Crystal  Space group  Case  experimental value  Functional  Result
Cu3Au-type La₃In  -  +2% biaxial strain in the (110) plane, other dimensions held  -  MACE-MPA-0 (machine-learned potential)  wavenumber of the lowest-lying optical phonon at the Brillouin zone centre (negative if imaginary) 37.80 cm⁻¹
Sn2S3Se  P3m1  -  -  PBE+D3(BJ)  wavenumber of the lowest-lying optical phonon at the Brillouin zone centre (negative if imaginary) 28.73 cm⁻¹
ordered Ge₀.₇₅Si₀.₂₅  P4̄m2  -  -  DFT (PBE)  wavenumber of the lowest-lying optical phonon at the Brillouin zone centre (negative if imaginary) 81.24 cm⁻¹
Cd3S2Se  P3m1  -  -  MACE-MPA-0+D3(BJ) (machine-learned potential)  wavenumber of the lowest-lying optical phonon at the Brillouin zone centre (negative if imaginary) 25.77 cm⁻¹
MnFe₃  Pm3̄m  -  -  MACE-MPA-0 (machine-learned potential)  wavenumber of the lowest-lying optical phonon at the Brillouin zone centre (negative if imaginary) 131.2 cm⁻¹
ordered In₀.₅Ga₀.₅P  P3m1  -  -  PBEsol+D3(BJ)  wavenumber of the lowest-lying optical phonon at the Brillouin zone centre (negative if imaginary) 57.38 cm⁻¹
zinc-blende GaAs  F-43m  +4.5% uniaxial strain along [110]  -  bond-order (force field)  wavenumber of the lowest-lying optical phonon at the Brillouin zone centre (negative if imaginary) 297.1 cm⁻¹
Zn₂Ta₂O₇  C2/m  -  -  MACE-MPA-0 (machine-learned potential)  wavenumber of the lowest-lying optical phonon at the Brillouin zone centre (negative if imaginary) -50.55 cm⁻¹
Sc₂SeTe₂  R3m  -  -  PBE+D3(BJ)  wavenumber of the lowest-lying optical phonon at the Brillouin zone centre (negative if imaginary) 60.10 cm⁻¹
indium(II) telluride (InTe)  P6₃/mmc  -  -  r2SCAN+rVV10  wavenumber of the lowest-lying optical phonon at the Brillouin zone centre (negative if imaginary) 15.50 cm⁻¹
beryllium monoxide (BeO)  P4₂/mnm  -  BeO (bromellite (wurtzite type), P63mc): refractive index 1.719 (at 589 nm); BeO (bromellite, P63mc): size of the birefringence 0.015 (at 589 nm); BeO (wurtzite, P63mc): electronic permittivity 2.95  DFT (PBEsol)  wavenumber of the lowest-lying optical phonon at the Brillouin zone centre (negative if imaginary) 181.2 cm⁻¹; average ε∞ 3.045; isotropically averaged refractive index n(λ → ∞) 1.745; birefringence Δn (ne − no) -0.014
alpha-anhydrous magnesium chloride  -  +2.4% biaxial strain in the (0001) plane  -  r2SCAN+D4  wavenumber of the lowest-lying optical phonon at the Brillouin zone centre (negative if imaginary) 158.1 cm⁻¹
titanium(IV) oxide (TiO₂)  Fd3̄m  -  TiO2 (phase not stated): refractive index 2.71 (polymorph); TiO2 (rutile, P42/mnm): electronic permittivity 7.37 (weighted mean over directions), size of the birefringence 0.2871 (single crystal, at 589 nm, positive uniaxial)  DFT (PBEsol)  wavenumber of the lowest-lying optical phonon at the Brillouin zone centre (negative if imaginary) 33.68 cm⁻¹; average ε∞ 3.207; isotropically averaged refractive index n(λ → ∞) 1.791; birefringence Δn (ne − no) 0.000
In3GaSe4  I-42m  on the lattice of In3GaTe4  -  MACE-MPA-0 (machine-learned potential)  wavenumber of the lowest-lying optical phonon at the Brillouin zone centre (negative if imaginary) -38.99 cm⁻¹
Cr₃SnO₈  Pmmm  -  -  PET-OMat-S (machine-learned potential)  wavenumber of the lowest-lying optical phonon at the Brillouin zone centre (negative if imaginary) 91.08 cm⁻¹
LaRu₂Ge₂  I4/mmm  -  -  MACE-MPA-0 (machine-learned potential)  wavenumber of the lowest-lying optical phonon at the Brillouin zone centre (negative if imaginary) 71.22 cm⁻¹
dipotassium triselenide (K₂Se₃)  Cmc2₁  -2% biaxial strain in the (010) plane  -  DFT-LDA  wavenumber of the lowest-lying optical phonon at the Brillouin zone centre (negative if imaginary) 62.07 cm⁻¹
CuAl₂B₆  R3̄m  -  -  DFT (PBE)  wavenumber of the lowest-lying optical phonon at the Brillouin zone centre (negative if imaginary) 32.73 cm⁻¹
InAsSTe2  -  sheet  -  DFT (PBEsol)  wavenumber of the lowest-lying optical phonon at the Brillouin zone centre (negative if imaginary) -84.84 cm⁻¹
niobium(IV) sulfide (NbS₂)  -  two-dimensional crystal, +3% biaxial strain in its plane  -  DFT (PBE)  wavenumber of the lowest-lying optical phonon at the Brillouin zone centre (negative if imaginary) 184.2 cm⁻¹
titanium(III) nitride (TiN)  -  -4.5% biaxial strain in the (001) plane  -  DFT (PBE)  wavenumber of the lowest-lying optical phonon at the Brillouin zone centre (negative if imaginary) 432.5 cm⁻¹
zinc tin nitride (ZnSnN₂)  R3m  -  -  PBE+D3(BJ)  wavenumber of the lowest-lying optical phonon at the Brillouin zone centre (negative if imaginary) 90.09 cm⁻¹
ordered Cd₀.₅Zn₀.₅S  P4̄m2  at 4.5 GPa  -  DFT (PBE)  wavenumber of the lowest-lying optical phonon at the Brillouin zone centre (negative if imaginary) 61.91 cm⁻¹; average ε∞ 6.056; isotropically averaged refractive index n(λ → ∞) 2.461
Zr5C3Si2  R-3m  -  -  PET-OMat-S (machine-learned potential)  wavenumber of the lowest-lying optical phonon at the Brillouin zone centre (negative if imaginary) 68.00 cm⁻¹
LaYLu₂O₆  P4/mmm  -  -  MACE-MPA-0 (machine-learned potential)  wavenumber of the lowest-lying optical phonon at the Brillouin zone centre (negative if imaginary) -224.7 cm⁻¹
Al3PAs2  Imm2  -1% uniaxial strain along [100]  -  DFT (PBE)  wavenumber of the lowest-lying optical phonon at the Brillouin zone centre (negative if imaginary) 94.80 cm⁻¹; average ε∞ 9.039
tetradymite-type Sb₂SeTe₂  R3̄m  -  -  SevenNet-0+D3(BJ) (machine-learned potential)  wavenumber of the lowest-lying optical phonon at the Brillouin zone centre (negative if imaginary) 43.33 cm⁻¹
W₂Pt  Fm3̄m  -  -  DFT (PBEsol)  wavenumber of the lowest-lying optical phonon at the Brillouin zone centre (negative if imaginary) 133.8 cm⁻¹
scandium sesquitelluride (Sc₂Te₃)  -  two-dimensional crystal  -  DFT (PBE)  wavenumber of the lowest-lying optical phonon at the Brillouin zone centre (negative if imaginary) 45.30 cm⁻¹
K2NiF4-type dibarium stannate  -  +1.5% biaxial strain in the (001) plane  -  rigid-ion Morse (force field)  wavenumber of the lowest-lying optical phonon at the Brillouin zone centre (negative if imaginary) 84.37 cm⁻¹
ordered Mg₀.₅Zn₀.₅Se  P3m1  -  -  DFT (PBEsol)  wavenumber of the lowest-lying optical phonon at the Brillouin zone centre (negative if imaginary) 22.59 cm⁻¹; average ε∞ 5.953; isotropically averaged refractive index n(λ → ∞) 2.440
Ag₅CdAl₂  Pmm2  -  -  PET-OMAD-S (machine-learned potential)  wavenumber of the lowest-lying optical phonon at the Brillouin zone centre (negative if imaginary) 57.87 cm⁻¹